Calculated properties

| compound | space group | system | theory | density of states N(E) averaged over approximately EF ± 0.2 eV [states/eV per atom] | near-EF spin polarization [%] | maximum local spin moment [μB] |
|---|---|---|---|---|---|---|
| FeCo₂Pd₂(100) slab | C2/m | 10.9 Å slab | LDA | 1.087 | -71.26 | 2.893 |